First-principles data

According to DSH, Hg substituting for Ag in KAgF6 (R-3m) (1 in 4) (remark: doubtful) has a calculated largest gap near E$_F$ of 2.520 eV. According to HISS+SOC, the (001) surface of Rb2SbF5 (Cmcm) (16.9 Å film) has a conduction band minimum below the vacuum level of 1.31 eV. According to HSEsol, ZrGe$_2$O$_6$ (#15) has a calculated largest gap near E$_F$ of 5.963 eV and a calculated HOMO-LUMO energy gap ΔE$_{HL}$ of 5.963 eV. According to HSE06, Cs2CaZn2S4 (C2/m) has a calculated energy band gap of 3.59 eV. According to LDA, Zr6TiVN2 (Cm) has a density of states N(E) averaged over approximately E$_F$ ± 0.4 eV of 0.999 states/eV per atom. According to LDA+U, Cu2As2ClF9 (P1) (far pair) (remark: not the ground state; doubtful: it includes the strain energy of another functional's geometry) has a pair interaction energy E$_{int}$ (negative values indicate attraction) of -0.113 eV. At the HSE06 level, a substitutional cadmium impurity at the indium site in LiZrPdIn (#216) (1 in every 8 substituted) (remark: doubtful: it includes the strain energy of another functional's geometry) shows a substitution energy of 1.36 eV. At the r2SCAN+rVV10 level, a (0 1 0)-oriented GaAlBAs$_3$ surface (#8) (film 5.6 angstroms in thickness) shows a VBM depth below vacuum of 5.37 eV. According to HSE06, Cd8TeSe4S3 (Cm) has an average nearest-neighbor distance around S (CN = 4) of 2.576 Å and an average nearest-neighbor distance around Te (CN = 4) of 2.776 Å. At the HSE06 level, a (001) slab of VPd (~12 Å thick, outermost Pd replaced by Co) shows a calculated energy band gap of 0.00 eV. According to rev-vdW-DF2, β-diniobium carbide (remark: doubtful: it includes the strain energy of another functional's geometry) has a formation energy from the elements of -0.56 eV per atom. Experimentally, Nb2C (Co2N type) has a formation enthalpy of -44.5 kcal/mol (298 K). According to HSE06, a neutral Ge interstitial in GeNb2SiSb2 (P-4m2) (24-atom cell) has a density of states N(E) averaged over approximately E$_F$ ± 0.4 eV of 0.321 states/eV per atom. At the PBEsol+D3(BJ) level, a (1 0 0)-oriented BeAs$_2$ surface (#14) (film 8.4 angstroms in thickness) shows a VBM depth below vacuum of 4.80 eV. According to LDA, a substitutional iodine impurity at the selenium site (site 1 of 2) in scandium monoselenide (#194) (1 in every 16 substituted) has a density of states N(E) averaged over approximately E$_F$ ± 0.4 eV of 0.521 states/eV per atom. According to PBEsol, a (10$\bar{1}$0)-oriented MgPb$_2$S$_2$Se surface (#164) (film 14.0 angstroms in thickness) has a VBM depth below vacuum of 4.69 eV. According to optB86b-vdW, a (100) film of Ti2In5 (about 10 Å thick) (remark: doubtful: the cells may be in different spin or electronic states, so their differences needn't come from the stated change) has an E$_{vac}$ − E$_F$ of 3.99 eV.